Crystal & System & Method & Remark & Energy relative to the rock-salt phase [meV per formula unit] \\
\hline
wurtzite-structure SrO with 4 of its Sr atoms replaced by Be, 16 formula units per cell & one quasi-random structure, cell and atomic positions fully optimized & LDA & not checked against measurements; the wurtzite cell is probably only metastable; the wurtzite cell's phonons weren't tested & 94.6 \\
wurtzite ZnO with 4 Be for Zn in 16 formula units & one quasi-random cell, stress-free & r2SCAN+rVV10 & not checked against measurements; the rock-salt cell is probably only metastable; the rock-salt cell is far from its ideal form; functionals give different forms of the rock-salt cell; the wurtzite cell's phonons weren't tested & -285.5 \\